Computed values

Calculations on a 2D form of monoclinic ordered Sb2S0.5Te2.5 (space group Cm, no. 8) (N = 3 layers) with HSEsol yield a theoretical band-gap energy of 0.3 eV.
With DFT-HSE06, we obtain for a (11-20) slab of trigonal WAl2O6 (space group P-31m, no. 162) (film 4.8 angstroms in thickness) a theoretical band-gap energy of 4.7 eV.
With DFT-HSE06, we obtain for the (11-20) surface of Ir2InO6 (space group P-31m) (5.1 Å film) a theoretical band-gap energy of 0.6 eV.
With DFT-PBEsol, we obtain for a slab cut parallel to the (100) plane of PdRhBaSb2 (≈9-Å-thick layer with the outermost Rh substituted by Ir, indices in the ordered crystal's lattice basis) a theoretical band-gap energy of 0.0 eV.
Calculations on CdBe3Te4 (space group I-42m) with DFT-HSE06 yield a theoretical band-gap energy of 2.7 eV.
Calculations on monoclinic Sn2Ti2ZrSe10 (space group C2/m, no. 12) with HISS yield a theoretical band-gap energy of 1.0 eV.
With DFT-HSE06, we obtain for a slab cut parallel to the (101) plane of GaNi2Hf2 (≈12-Å-thick layer with the outermost Ni substituted by Co, indices in the ordered crystal's lattice basis) a theoretical band-gap energy of 0.0 eV.
Calculations on a (010) slab of monoclinic ordered In1.5Ga0.5NAs (space group Cm, no. 8) (film 5.7 angstroms in thickness) with HISS yield a theoretical band-gap energy of 1.6 eV.
With DFT-r2SCAN, we obtain for a (100) slab of tetragonal AuZrGe2 (space group P4/nmm, no. 129) (film 13.6 angstroms in thickness) a theoretical band-gap energy of 0.0 eV.
With r2SCAN+SOC, we obtain for orthorhombic Zn2Ca2Sr (space group Cmmm, no. 65) a theoretical band-gap energy of 0.0 eV.
With TPSS, we obtain for Sn2Cd3SeTe4 (space group I4/mmm) a theoretical band-gap energy of 0.0 eV.
Calculations on a (11-20) slab of rhombohedral FePtO2 (space group R-3m, no. 166) (film 8.3 angstroms in thickness) with PBEsol+DMFT yield a theoretical band-gap energy of 0.0 eV.